Computed values

* N/Mo(110) at a coverage of 3.6 atoms/nm², recoil ejection of N from the surface, T = 0 K, cell area A = 0.84 nm², E_recoil = 7.295 eV, outward and ⊥ surface, outermost N bound to 3 substrate Mo atoms, single trajectory: r²SCAN molecular dynamics maximum restoring force on the N atom 6.01 eV/Å, height of the N atom above its initial position when the force peaks 0.80 Å, emission angle with respect to the normal at the moment the nitrogen escapes the surface 1 degrees, E_∥ of N as it clears the surface 0.00 eV, substrate kinetic energy as the nitrogen atom escapes from the surface 0.17 eV, max. displacement in the slab as the N gets clear 0.15 Å